First-principles data

1. CuRhTe4 (space group #10), -1.6% uniaxial strain along [100]: HSEsol calculated band gap Eg 0.00 eV
2. Al5Hf3B (space group #155): PET-OMat-S (machine-learned potential) Hill shear modulus 57.86 GPa, isotropic Young's modulus in the Voigt–Reuss–Hill (VRH) scheme 149.1 GPa, highest Γ-point phonon frequency of the simulation cell 455.2 1/cm, νH 0.288, longitudinal acoustic velocity (polycrystalline average) 5.053 km s⁻¹, vt (polycrystal) 2.756 km s⁻¹
3. MgCaAsCl (space group #166), at 3 GPa: LDA (remark: without LO-TO splitting) highest Γ-point phonon frequency 311 1/cm
4. PbNi2Pt (space group #119): HSE06 atomic volume 14.6 A^3/atom
5. VNbN2 (space group #44), +1.2% uniaxial strain along [001]: PBEsol longest center-to-vertex distance in the Nb coordination polyhedron 2.157 Å, average transverse strain -0.257 %
6. GaNaAs (space group #12): rSCAN calculated direct gap Eg,dir 0.705 eV
7. SrB2Se4 (space group Cccm): PBEsol electron effective mass 0.51 mₑ
8. HfMgF6 (space group #225): RPA@r2SCAN formation energy -3.91 eV atom⁻¹